Computed values

formula; system; theory; average transverse effective charge Z*T of Dy [e]; average transverse effective charge Z*T of Zr [e]; average transverse effective charge Z*T of O [e]
tetragonal (P42/nmc) ZrO2 with Dy on 6.25% of the cation sites and compensating vacancies on 1.56% of the O sites; stress-free, one quasi-random Zr30Dy2O63 cell; r2SCAN+rVV10; 4.03; 5.43; -2.71